DFT results

crystal  system  theory  remark  desorption rate constant at 200 °C, log10(k/s⁻¹)  desorption rate constant at 300 °C, log10(k/s⁻¹)  desorption rate constant at 400 °C, log10(k/s⁻¹)
BH2N(C(CH3)(NCH3))(CH3) on Rh(111)  -  detailed balance with unit sticking on optB88-vdW//rev-vdW-DF2  the same calculation in rev-vdW-DF2 missed its lab check on binding energies  -9.1  -4.1  -0.6
SiBr3CH3* on tetragonal MoSi2(110) (Mo/Si termination)  -  detailed balance with unit sticking on rev-vdW-DF2  this method missed its lab check on binding energies  -6.6  -2.5  0.3
SiF3N(CH3)2 adsorbed on the TiSi2 (131) facet terminated by silicon and titanium (C54 structure, a axis shortest, c axis longest)  -  detailed balance with unit sticking on r2SCAN+rVV10//rev-vdW-DF2  the same calculation in rev-vdW-DF2 missed its lab check on binding energies  5.8  7.9  9.3
SiI2* on Si/Ti-terminated Ti5Si3(0001)  -  detailed balance with unit sticking on rev-vdW-DF2  this method missed its lab check on binding energies; the program warned about an electronic state; some starts fell apart, so it may be short-lived  -23.7  -16.5  -11.6
AlCl adsorbed on Ir(111)  -  detailed balance with unit sticking on optB88-vdW//rev-vdW-DF2  the same calculation in rev-vdW-DF2 missed its lab check on binding energies  -20.7  -14.4  -10.0
AlH2(dmap) adsorbed on Al-terminated θ-CuAl2(001)  dmap: 1-dimethylamino-2-propoxide  detailed balance with unit sticking on rev-vdW-DF2  this method missed its lab check on binding energies  -4.3  -0.3  2.5
Cu(hfac)2 adsorbed on Cu(111)  hfac: hexafluoroacetylacetonate  detailed balance with unit sticking on r2SCAN+rVV10//rev-vdW-DF2  the same calculation in rev-vdW-DF2 missed its lab check on binding energies  -4.2  -0.5  2.1
Al(C2H5)2Cp adsorbed on Al/Ni-terminated NiAl(110)  -  detailed balance with unit sticking on r2SCAN+rVV10//rev-vdW-DF2  the same calculation in rev-vdW-DF2 missed its lab check on binding energies; some starts fell apart, so it may be short-lived  1.2  4.3  6.5